Computed values

elementary step Ti(CH2)(CH3)* → Ti(CH3)* + CH2* on the (110) surface of Al3Ti | non-spin-polarized r2SCAN+rVV10//rev-vdW-DF2 in VASP (remark: the same calculation in rev-vdW-DF2 missed its lab check; these minima needn't be the lowest) | ΔE‡_fwd relative to the local minimum adjoining the TS on the reactant side: 0.546 eV | intrinsic reverse barrier from the local minimum adjoining the transition state on the product side: 0.004 eV
dissociation of adsorbed CH3CH2CH2CH2 into adsorbed CH3CH2CHCH2 and H on Ir(111) | non-spin-polarized r2SCAN+rVV10//rev-vdW-DF2 in VASP (remark: the same calculation in rev-vdW-DF2 missed its lab check; these minima needn't be the lowest) | ΔE‡_fwd relative to the local minimum adjoining the TS on the reactant side: 0.392 eV | intrinsic reverse barrier from the local minimum adjoining the transition state on the product side: 0.581 eV
the reaction CHCHCHCHCHCH* → 2 CHCHCH* on Cu(111) | non-spin-polarized r2SCAN+rVV10//rev-vdW-DF2 (remark: the same calculation in rev-vdW-DF2 missed its lab check; these minima needn't be the lowest) | ΔE‡_fwd relative to the local minimum adjoining the TS on the reactant side: 0.745 eV | intrinsic reverse barrier from the local minimum adjoining the transition state on the product side: 0.103 eV
the reaction Si2* → 2 Si* on IrAl(110) | non-spin-polarized r2SCAN+rVV10//rev-vdW-DF2 in VASP (remark: the same calculation in rev-vdW-DF2 missed its lab check; these minima needn't be the lowest) | ΔE‡_fwd relative to the local minimum adjoining the TS on the reactant side: 0.145 eV | intrinsic reverse barrier from the local minimum adjoining the transition state on the product side: 0.857 eV
dissociation of adsorbed CH2CCHCCH2 into adsorbed CH2CCHCCH and H on Mo(111) | non-spin-polarized r2SCAN+rVV10//rev-vdW-DF2 in VASP (remark: the same calculation in rev-vdW-DF2 missed its lab check; these minima needn't be the lowest) | ΔE‡_fwd relative to the local minimum adjoining the TS on the reactant side: 0.121 eV | intrinsic reverse barrier from the local minimum adjoining the transition state on the product side: 0.297 eV
the reaction Ru(dmbd)(CO)* → Ru(dmbd)* + CO* on Ru(0001), dmbd: 2,3-dimethylbutadiene | non-spin-polarized r2SCAN+rVV10//rev-vdW-DF2 in VASP (remark: the same calculation in rev-vdW-DF2 missed its lab check; these minima needn't be the lowest) | ΔE‡_fwd relative to the local minimum adjoining the TS on the reactant side: 0.078 eV | intrinsic reverse barrier from the local minimum adjoining the transition state on the product side: 0.004 eV
reaction I2* → 2 I* on tetragonal MoSi2(112) | non-spin-polarized r2SCAN+rVV10//rev-vdW-DF2 (remark: the same calculation in rev-vdW-DF2 missed its lab check; these minima needn't be the lowest) | ΔE‡_fwd relative to the local minimum adjoining the TS on the reactant side: 0.049 eV | intrinsic reverse barrier from the local minimum adjoining the transition state on the product side: 2.066 eV
elementary step Nb(CO)2* → Nb(CO)* + CO* on the (10-12) surface of NbSi2 | non-spin-polarized r2SCAN+rVV10//rev-vdW-DF2 (remark: the same calculation in rev-vdW-DF2 missed its lab check; these minima needn't be the lowest) | ΔE‡_fwd relative to the local minimum adjoining the TS on the reactant side: 0.598 eV | intrinsic reverse barrier from the local minimum adjoining the transition state on the product side: 0.036 eV
the reaction CHNH2* → CHNH* + H* on β-Mo2N(001) | non-spin-polarized r2SCAN+rVV10//rev-vdW-DF2 (remark: the same calculation in rev-vdW-DF2 missed its lab check; these minima needn't be the lowest) | ΔE‡_fwd relative to the local minimum adjoining the TS on the reactant side: 0.806 eV | intrinsic reverse barrier from the local minimum adjoining the transition state on the product side: 1.337 eV
elementary step Al(CH2CHCH2)(CH3)* → Al(CH2CHCH2)* + CH3* on the (110) surface of RhAl | non-spin-polarized r2SCAN+rVV10//rev-vdW-DF2 (remark: the same calculation in rev-vdW-DF2 missed its lab check; these minima needn't be the lowest) | ΔE‡_fwd relative to the local minimum adjoining the TS on the reactant side: 0.998 eV | intrinsic reverse barrier from the local minimum adjoining the transition state on the product side: 0.575 eV
CHCCH* dissociation into CHC* and CH* on W(110) | non-spin-polarized r2SCAN+rVV10//rev-vdW-DF2 (remark: the same calculation in rev-vdW-DF2 missed its lab check; these minima needn't be the lowest) | ΔE‡_fwd relative to the local minimum adjoining the TS on the reactant side: 0.360 eV | intrinsic reverse barrier from the local minimum adjoining the transition state on the product side: 1.042 eV
the reaction BBB* → B2* + B* on NiSi2(111) | non-spin-polarized r2SCAN+rVV10//rev-vdW-DF2 (remark: the same calculation in rev-vdW-DF2 missed its lab check; these minima needn't be the lowest) | ΔE‡_fwd relative to the local minimum adjoining the TS on the reactant side: 0.771 eV | intrinsic reverse barrier from the local minimum adjoining the transition state on the product side: 0.446 eV